Calculated properties

With SCAN+rVV10, we obtain for Pt3MoSe2Te6 (P3m1, No. 156) a density of states N(E) averaged over approximately EF ± 0.4 eV of 0.426 states/eV per atom.
Calculations on Li2NaZnF6 (I4/m, No. 87) with DFT (PBEsol) (remark: doubtful: the average over energy may be far from the value at the Fermi level itself, and can even change the other way) yield a density of states N(E) averaged over approximately EF ± 0.2 eV of 0.861 states/eV per atom.